Computed values

β-phase Si₃N₄(0001) at coverages of 6.0 NH₂ nm⁻² and 6.0 NH nm⁻², reaction N-H* + Pt(MeCp)Me3 → N-Pt(MeCp)Me2* + CH4 (first ligand exchange), 1.50 nm² cell
functional: rev-vdW-DF2//r2SCAN+rVV10
remark: not checked against measurements
adsorption energy before reaction (negative if bound): -0.56 eV
reaction energy (from the separated reactants to the separated products): 0.30 eV
reaction energy (from the separated reactants to the separated products, at the best site found): 0.06 eV
reaction energy (from the separated reactants to the adsorbed products, before desorption): 0.24 eV
desorption energy of the gaseous product: 0.06 eV

bare Pd(111), ordered monolayer of the amine C10H6F17N (R-NH2 → RNH2*, R = 1H,1H,2H,2H-perfluorodecyl)
functional: rev-vdW-DF2
remark: not checked against measurements; r2SCAN+rVV10's magnetism here may be an artefact; a small difference, which magnifies errors
reaction energy per added molecule (on going from 2.54 to 3.05 per nm², negative if favourable): -0.8 eV
reaction energy per added molecule (on going from 3.05 to 3.81 per nm², negative if favourable): -1.4 eV

Sr-doped polar orthorhombic (Pca2_1) HfO₂ with Sr on 3.12% of cation sites, compensating vacancies on 1.56% and uncompensated vacancies on 3.12% of the O sites, stress-free, one quasi-random Hf31SrO61 cell, single domain, axis 1 the long one and 3 along the polarization as counted from fluorite
functional: LDA
remark: not checked against measurements
elastic constant C11: 390 GPa
elastic constant C22: 375 GPa
elastic constant C33: 363 GPa
elastic constant C23: 130 GPa
elastic constant C13: 130 GPa
elastic constant C12: 160 GPa

Ga–P bond cleavage in Ga(OH)₂(H₂O)-PH₂ (a cluster model of GaP) by H₃PO₄ in aqueous solution, 6 further explicit waters, etchant at 1 mol/L, a path on which the metal first binds the new group
functional: PBE0-D3(BJ)/SMD//B3LYP-D4
remark: this method missed its lab check; the metal has fewer neighbors than in many solids, so may react far more easily than its film; the metal may hold too few waters; ωB97M-V's barriers on metals are below measured ones
Gibbs energy barrier at 25 °C (largest rise from the reactants or any minimum reached first): 55.8 kJ/mol
log10 of the Eyring rate per bond in s⁻¹ (25 °C, 1 mol/L of etchant): 3.0

amorphous HfO2 with 6.7 F per nm², surface O atom (bonded to 2 Hf, and to Si of the adsorbate; 2.3 Å below the adsorbate-free surface's top heavy atom) beside reacted SiCl4 (split into Cl3Si (on O) and Cl (on Hf)), coverage 0.84 per nm²
functional: HSE06 ΔSCF on r2SCAN+rVV10 geometries
remark: its lab check passed, but had no case like this; one small patch, and a learned potential made the glass; the surface is metastable, as it has a lower form; other products may be lower
core-level O 1s binding energy (from the vacuum level of the adsorbate-free surface, calibrated to one measured line): 537.62 eV
core-level O 1s binding-energy shift (relative to the substrate's own line): 1.99 eV

amorphous In-Ga-Zn oxide (In:Ga:Zn = 1:3:6), O atom (bonded to 2 Ga and 1 Zn; 2.96 Å from the defect) at an O vacancy with one H 3.7 Å away (charge -1; as H on metal; the missing O was bonded to 1 Ga and 3 Zn; the metals nearest to the vacant site are Ga at 1.3 Å, Ga at 1.7 Å, Zn at 2.3 Å, Zn at 3.3 Å and Zn at 3.4 Å)
functional: r2SCAN
remark: such values missed their lab check; a learned potential made the glass; metals trap two of the electrons, and in HSE06 such forms are almost never as stable as charge +1; the sign means little, as η is near 1
quadrupole coupling C_Q of ¹⁷O: 3.23 MHz
field-gradient asymmetry η: 0.93

a single Zn adatom on Mg(0001)
functional: transition-state theory on r2SCAN+rVV10
remark: this method missed its lab check on barriers; only a scale, as the barrier is under 3 kT
rate per path of hopping in the easiest direction (25 °C): 2.6e+11 s⁻¹
rate per path of hopping in the easiest direction (100 °C): 3.7e+11 s⁻¹
rate per path of hopping in the easiest direction (250 °C): 5.7e+11 s⁻¹
rate per path of hopping in the easiest direction (400 °C): 7.1e+11 s⁻¹

cubic diamond (carbon), complex of nitrogen on a lattice site and tin on a lattice site, charge -1, atom: C with 3 C at 1.48 to 1.54 Å and 1 Sn at 2.32 Å, 2.2 Å from the defect
functional: HSE06 ΔSCF on r2SCAN geometries
remark: such values missed their lab check; one k-point can split like atoms by about 0.3 eV
core-level C 1s binding-energy shift (relative to the perfect crystal): -3.86 eV

F-terminated α-Al₂O₃(0001) (10.2 F/nm²), reaction Al* + F* + SiH4(g) → AlH* + SiH3F(g) at a top Al atom (originally bonded to 3 F and 3 O), in a rebuilt form of the surface, 1.37 nm² cell
functional: RPBE//r2SCAN+rVV10
remark: not checked against measurements; a state may be metastable; the surface has many rebuilt forms, and lower ones may exist
reaction energy of the ligand's uptake: 0.49 eV

the first transition state in the aqueous cleavage of the Ge-N bond of GeF3-NHGe(OH)3 (a cluster model of the oxidised surface of a nitride of Ge) by HF2⁻, 3 further explicit waters, etchant at 1 mol/L, associative path; at this point: Ge-O forms
functional: B3LYP-D4/C-PCM
Ge-N distance (bond to the leaving group): 1.773 Å
magnitude of the imaginary frequency: 173 cm-1
Ge-O distance (forming bond): 3.245 Å
angle between the forming bond and the bond to the leaving group: 79 degrees

Ru–TMM bond scission on Ru(0001) (Ru(TMM)(CO)₂* → Ru(CO)₂* + TMM*), tmm: trimethylenemethane
functional: harmonic transition-state theory on r2SCAN+rVV10//rev-vdW-DF2
remark: the same calculation in rev-vdW-DF2 missed its lab check on barriers; a ligand is bound by another atom than usual; the saddle has no imaginary mode on a rigid slab
log10 of the backward rate constant in s⁻¹ (300 °C, per site at unit coverages): 4.5

parallel-stacked bilayer MoSi₂N₄ (AbBcBbA BcCaCcB), under a vertical pressure of 2 GPa, sites lettered from the bottom, anions in capitals
functional: optB86b-vdW
remark: not checked against measurements
interlayer spacing between the facing atomic planes: 2.825 Å
electrostatic potential step (vacuum above minus below): 201.1 mV
interlayer shear mode of rigid layers: 22.3 cm-1
interlayer breathing mode of rigid layers: 43.0 cm-1
mean electrostatic potential at the upper layer's atoms minus the lower's: 196.0 mV

alpha-quartz SiO2 (space group P3221), N on O's site next to Zr on Si's site, charge +2, spin 1/2, about C1 symmetry, nucleus: O with 1 Si at 1.63 Å and 1 Zr at 1.91 Å, 2.76 Å from the atom with the most spin
functional: DD-PBE0 on HSE06 geometries
isotropic ¹⁷O hyperfine coupling a: -5.06 MHz
axial ¹⁷O hyperfine coupling b (A∥ = a + 2b): -2.75 MHz
quadrupole coupling eQVzz/h of ¹⁷O: -3.02 MHz
net spin on the atom (in its Voronoi cell): 0.016 electrons

BN (space group F-43m), N on B's site, net spin 0 μB at charge +2 and 1 μB at charge +1
functional: r2SCAN
remark: this method missed its lab check
transition level above valence band (+2/+1): 0.82 eV
transition level below conduction band (+2/+1): 4.17 eV

gas-phase dissociative ionization e⁻ + ZrCl3(dmae) → ZrCl2(dmae)⁺ + Cl + 2 e⁻, dmae: 2-dimethylaminoethoxo
functional: ωB97M-V//ωB97X-D3(BJ)
remark: not checked against measurements
thermochemical threshold energy at 0 K: 10.65 eV

CaF2 (space group Fm-3m), Se on F's site
functional: HSE06
remark: not checked against measurements
zero phonon line (hole capture at charge -1): 5.09 eV
relaxation energy (hole capture at charge -1): 1.35 eV
mean phonon energy (hole capture at charge -1): 47 meV
lower bound on the Huang Rhys factor (hole capture at charge -1): 28.5
classical barrier to nonradiative capture (hole capture at charge -1): 2.60 eV
emission peak if radiative (hole capture at charge -1): 3.74 eV